Calculated properties

| compound | symmetry | system | functional | remark | result |
|---|---|---|---|---|---|
| Ag2 In1 La4 Rh1 | R$\bar{3}$m | +3% isotropic strain within the (0001) plane | DFT (PBEsol) | - | mean atomic volume 27 Å3/atom |
| Au5 Pt1 | P$\bar{6}$2m | - | DFT (PBEsol) | doubtful | mean atomic volume 17 Å3/atom |
| Au3 Cu1 In3 Ni3 | P3m1 | - | vdW-DF-C09 | - | density of states within about 0.2 eV of the Fermi energy 0.484 states/eV per atom |
| Hf3NbO8 | P-4m2 | - | DFT (r2SCAN) | - | crystallographic density D$_x$ 9.656 g/cm³; mean nearest-neighbour distance 2.046 Å; unit cell dimension a 3.558 Å; c-axis lattice parameter 10.28 Å; mean Nb-site bond distance (CN = 4) 2.034 Å |